First-principles data

r2SCAN gives YGe (space group I41/amd) a calculated electronic band gap of 0.0 eV. Experimentally, YGe (Cmcm) has a band gap of 0 eV (metallic, no gap).

r²SCAN+rVV10 gives AlGaMgTe2Se2 (space group No. 5) a volume of 29 Å³ per atom.

r2SCAN predicts that Cr2AlO5(023) surface (space group No. 63) has an E_surf of 1.1 J m⁻².

r2SCAN predicts that Mo3W10NbAs (space group No. 129) has a volume of 16 Å³ per atom.

r2SCAN gives CrVTi2BC3 (space group No. 63) a shear modulus of 212 GPa and an elastic modulus of 501 GPa.

r2SCAN predicts that Ti8CN2(010) surface (space group No. 12) has a work function of 3.2 eV.

r2SCAN predicts that InMg11Se8S4(01-1) surface (space group No. 1) (remark: may be polar) has an E_surf of 0.6 J m⁻².

a search for surface states (r²SCAN) predicts that SrSi4O9 (space group No. 4) has a calculated energy range of the band gap covered by surface states of 0.35 eV, a calculated energy by which filled surface states extend into the bandgap of 0.24 eV and a calculated intrusion of empty surface bands into the bulk gap of 0.11 eV.

r2SCAN predicts that Zn13AlO14 (space group P3) has a magnetic moment per atom of 0.0 μB/atom.

r²SCAN+rVV10 predicts that Ca4As2O(101) surface (space group No. 62) has an E_surf of 0.9 J m⁻².

r2SCAN gives Y2HfN3 (space group Fddd) a magnetic moment per atom of 0.0 μB/atom.

r2SCAN predicts that K2ZnS2 (space group Ibam) has a volume of 26 Å³ per atom.

r²SCAN+rVV10 predicts that RaB2O4 (space group No. 58) has a shear modulus of 39 GPa and an elastic modulus of 101 GPa.

r2SCAN predicts that Ru3B2(11-20) surface (space group No. 189) has an E_surf of 2.8 J m⁻².

r2SCAN predicts that Au5Al6O12 (space group P-62m) has a theoretical density of 8.56 g/cm3, an E_hull (compound itself excluded from the hull) of 18 meV/atom, a cohesion energy of 5.33 eV/atom and an electronic DOS g(E_F) of 0.26 per eV per atom.

r2SCAN predicts that the (0001) surface of Zr16Al4C13S7 (space group P3m1) has an E_surf of 0.0 J m⁻².

r2SCAN predicts that MoZr19Sb12N3Te (space group No. 149) has a ΔE_f of -0.9 eV/atom.

r2SCAN predicts that ordered Hf0.5Zr0.5IrSb (space group No. 115) has a shear modulus of 77.5 GPa and an elastic modulus of 201 GPa.

r2SCAN predicts that cubic Laves phase Al2La (space group No. 227) has a theoretical density of 4.76 g/cm3, an E_hull (compound itself excluded from the hull) of -66 meV/atom, a cohesion energy of 4.25 eV/atom and an electronic DOS g(E_F) of 0.62 per eV per atom. In experiments on it, the density is 4.74 g/cm³ (X-ray density).

r²SCAN+rVV10 gives MoScAs22Te12Se24 (space group No. 6) a ΔE_f of -0.2 eV/atom.

r2SCAN predicts that Al3Co2 (space group No. 164) (remark: the magnetic order is undecided) has a highest magnetic moment on any atom of 0.54 μB, a magnetic polarization J of 0.18 T, a magnitude of the spin polarization at the Fermi level of 35 % and a min(E_non-FM) − E_FM of 3 meV per magnetic atom.

r2SCAN gives Na2SiH6 (space group P42/mnm) a volume of 11 Å³ per atom.

RPBE gives CoGe2(111) surface (space group No. 225) (slab: large) a hydrogen adsorption energy calculated with the RPBE functional of -0.09 eV, a sulfur adsorption energy calculated with the RPBE functional of -0.43 eV and a difference in energy of adsorption (H minus S) at the GGA-RPBE level of 0.34 eV.

r²SCAN+rVV10 predicts that ReW16MnS36 (space group No. 6) has a ΔE_f of -0.9 eV/atom.

r2SCAN gives ordered ScHf0.75Zr0.25Fe4 (space group No. 160) an average vacancy-set energy of 3.20 eV.

r2SCAN predicts that the (01-11) surface of V2W (space group P-3m1) has an E_surf of 3.0 J m⁻².

r2SCAN predicts that Co8Mn7CrS16 (space group P-4) has a ΔE_f of -0.8 eV/atom.

r²SCAN+U+rVV10 predicts that the (100) surface of Cu3PO4 (space group Pmn21) has an E_surf of 0.8 J m⁻².

r2SCAN gives Ti3Mo3Te2Se5S5 (space group Cm) a theoretical density of 5.12 g/cm3, an E_hull (compound itself excluded from the hull) of 26 meV/atom, a cohesion energy of 4.51 eV/atom and an electronic DOS g(E_F) of 0.19 per eV per atom.

r2SCAN gives Mg3Sc2Si3 (space group No. 193) a shear modulus of 49 GPa and an elastic modulus of 120 GPa.

r2SCAN predicts that IrY (space group No. 63) has a calculated electronic band gap of 0.0 eV.

r2SCAN gives In3LuO6 (space group No. 155) a calculated electronic band gap of 1.9 eV.